First-principles data

When the (010) surface of Cu2ZnSnSeTe3 [Cm] (12.7 Å film) is calculated with r2SCAN, the ionization energy is 4.91 eV.

We ran rev-vdW-DF2 on a free-standing 2D crystal of InSiS$_3$ [C2/m] (1L) and found that its ionization energy is 6.10 eV.

When the (010) surface of GeSiO4 [Cmmm] (12.3 Å film) is calculated with LDA, the ionization energy is 8.06 eV.

When a free-standing 2D crystal of ZrSnS$_3$Se [Pmn2$_1$] (1L) is calculated with r²SCAN+D3(BJ)-ATM (remark: doubtful), the ionization energy is 6.65 eV.

We ran optB86b-vdW on SrScCuSeTe$_2$(1 1 0) surface [Cmcm] (11.9 Å slab) and found that its ionization energy is 4.78 eV.

When Ag$_2$TeS(1 1 0) surface [Cmc2$_1$] (4.1 Å slab) is calculated with r2SCAN, the ionization energy is 5.49 eV.

When Cs$_2$K$_2$HgSb$_2$(11$\bar{2}$0) surface [R$\bar{3}$m] (15.2 Å slab) is calculated with LDA, the ionization energy is 2.42 eV.

We ran r2SCAN on RbBeI$_3$(0 0 1) surface [C2/m] (18.0 Å slab) and found that its ionization energy is 5.99 eV.

When the (010) surface of CaNb2O6 [C2/m] (3.8 Å film) is calculated with r²SCAN+D3(BJ)-ATM, the ionization energy is 7.47 eV.

We ran PBEsol on a (100)-oriented slab of EuZnSbF (slab thickness of about 8 Å) and found that its ionization energy is 2.91 eV.

When a sheet of Sn2PtS4Se2 is calculated with r2SCAN (remark: doubtful), the ionization energy is 6.30 eV.

We ran HISS on HfTi$_2$GeO$_8$(0 1 0) surface [Immm] (9.7 Å slab) and found that its ionization energy is 9.06 eV.

We ran HSE06+D3(BJ) on a sheet of Hf4ZrS4Se6 [Cm] (2 layers) and found that its ionization energy is 6.33 eV.

We ran r²SCAN+D3(BJ) on a free-standing 2D crystal of WMoS$_2$Te$_2$ [P2/m] (N = 3 layers) (remark: doubtful) and found that its ionization energy is 3.79 eV.

We ran r2SCAN on the (100) surface of zircon-type LuVO4 [I41/amd] (3.5 Å film) and found that its ionization energy is 7.41 eV.

We ran r2SCAN on an As-for-S substitution (AsS) (site 2 of 2) in a sheet of ZrS$_2$I$_2$ (1 out of 12) and found that its ionization energy is 5.75 eV.

We ran HSE06 on the (100) surface of ScNbPt2Sn2 [Pmn21] (8.8 Å film) and found that its ionization energy is 4.26 eV.

When MgZn$_2$O$_3$(1 0 0) surface [Pmn2$_1$] (9.7 Å slab) is calculated with r2SCAN, the ionization energy is 5.77 eV.

When indium tantalate(1 0 0) surface [Cmmm] (16.9 Å slab) is calculated with HSE06, the ionization energy is 7.69 eV.

We ran PBEsol on Ga$_3$AlBAs$_5$(0 1 0) surface [Cm] (7.7 Å slab) and found that its ionization energy is 5.04 eV.

When In$_4$P$_3$As(11$\bar{2}$0) surface [P3m1] (8.4 Å slab) is calculated with r2SCAN, the ionization energy is 5.53 eV.

When InGa$_2$AlS$_6$(0 0 1) surface [C2/c] (9.3 Å slab) is calculated with r²SCAN+SOC, the ionization energy is 6.75 eV.

We ran LDA on the (010) surface of Ga5PSb4 [Imm2] (10.6 Å film) and found that its ionization energy is 4.76 eV.

We ran BLYP+D3(BJ) on LaBrI$_2$(1 1 0) surface [P2$_1$/m] (11.6 Å slab) and found that its ionization energy is 5.91 eV.